GdY₂Sc₂ZrO₈(O₂)₂ [Cm]
functional: DFT-r2SCAN
remark: the magnetic order is undecided
largest atom-resolved magnetic moment: 6.84 μ_B
net magnetization: 0.43 T
energy of the lowest non-ferromagnetic order relative to the ferromagnetic state: -4 meV per magnetic atom

MgNiO3 [P-31c]
functional: r2SCAN+rVV10
volume: 9 A^3/atom